{"formula": "an O vacancy near the interface of HfO2/SiO2 on Si0.75Ge0.25(001) strained to Si", "case": "0.1 Å into the amorphous SiO2 from interface 1, the upper (001) face of Si0.75Ge0.25 against SiO2, at a site bonded to 2 Si", "xc": "r²SCAN", "remark": "one site in one model; shallow levels aren't counted", "sole stable charge state within the Si₀.₇₅Ge₀.₂₅ band gap [e]": 0.00}
{"formula": "SiO₂ on Si₀.₇₅Ge₀.₂₅(110) coherently strained to Si", "case": "Si dangling bond (backed by three Si, a centre of the Pb family) near the interface, Si₀.₇₅Ge₀.₂₅ side of interface 2, d = 0.8 Å", "xc": "r²SCAN", "remark": "one site in one model; shallow levels aren't counted", "sole stable charge state within the Si₀.₇₅Ge₀.₂₅ band gap [e]": 0.00}